DFT results

Task: estimate the HSE06 result for K2NiBr6 [P4/mnc, #128].
Answer: theoretical least direct gap 0.99 eV

Q: What does HSE06 give for Ba2SrTeO6 [R-3, #148]?
A: The theoretical least direct gap is 5.41 eV.